DFT results

CsAuI4O12 (C2), neutral I vacancy defect (VI) (site 1 of 2), simulation box of 36 atoms
functional: PBEsol
average nearest-neighbor outward relaxation at the defect site: -0.260 angstrom
maximum host-atom displacement: 2.215 angstrom

Sc3Si5 (P-62m)
functional: OFR2
DOS within ~0.4 eV of E_F: 0.360 states/eV per atom